At the GGA-PBEsol level, Sn2GeSi (space group P-6m2, No. 187) shows a formation energy per atom of 0.08 eV/atom.

At the HSE level, VCuGa2 (space group P4/mmm, No. 123) (remark: doubtful: it includes the strain energy of another functional's geometry) shows a formation energy per atom of -0.24 eV/atom.

According to RPA@r2SCAN, Sc2Al3BN6 (space group R3, No. 146) (remark: doubtful: it includes the strain energy of another functional's geometry) has a formation energy per atom of -1.40 eV/atom.

According to r2SCAN-L, Ru2Co3Ga (space group Cmmm) (remark: doubtful: it includes the strain energy of another functional's geometry) has a formation energy per atom of 0.09 eV/atom.

According to r2SCAN-L, Rh5Ni (space group P4/mmm) (remark: doubtful: it includes the strain energy of another functional's geometry) has a formation energy per atom of 0.04 eV/atom.

At the HSE level, chromium monosulfide (space group P63/mmc, No. 194) (remark: not the ground state) shows a formation energy per atom of -0.85 eV/atom. As measured, CrS (phase not stated) has a formation enthalpy of -155.7 kJ/mol (298 K).

At the r²SCAN level, WCo (space group Pmma, No. 51) shows a formation energy per atom of 0.21 eV/atom.

At the rSCAN level, IrNi3Ge2Si2 (space group Pm, No. 6) (remark: doubtful: it includes the strain energy of another functional's geometry) shows a formation energy per atom of -0.41 eV/atom.

At the r²SCAN level, LiZrPdAl (space group P-43m, No. 215) shows a formation energy per atom of -0.54 eV/atom.

According to r²SCAN, Co5NiSn6 (space group Cmmm, No. 65) has a formation energy per atom of 0.25 eV/atom.

According to mBEEF, HfPtCuIn (space group P4222, No. 93) (remark: doubtful: it includes the strain energy of another functional's geometry) has a formation energy per atom of -0.52 eV/atom.

According to GGA-PBEsol, Nb6CrOsRu4 (space group Immm, No. 71) has a formation energy per atom of -0.17 eV/atom.

According to GGA-PBEsol, NaNbSe2 (space group P-6m2, No. 187) has a formation energy per atom of -1.05 eV/atom.

At the DFT-LDA level, Na5BiO5 (space group C2/m, No. 12) (remark: doubtful: it includes the strain energy of another functional's geometry) shows a formation energy per atom of -1.64 eV/atom.

According to GGA-PBEsol, V7Cr6 (space group R-3m, No. 166) has a formation energy per atom of 0.03 eV/atom.

At the RPA@r2SCAN level, AuSn (space group P21/m, No. 11) (remark: doubtful: it includes the strain energy of another functional's geometry) shows a formation energy per atom of -0.12 eV/atom. Experimentally, AuSn (hexagonal, P63/mmc) has a formation enthalpy of -30.5 kJ/mol (298 K).